DFT results

Task: estimate the r2SCAN+SOC result for the (11-20) facet of Nb3WC4 (R-3m, #166) (6.3 Å film) (remark: doubtful: it includes the strain energy of another functional's geometry).
Answer: surface energy 2.93 J/m²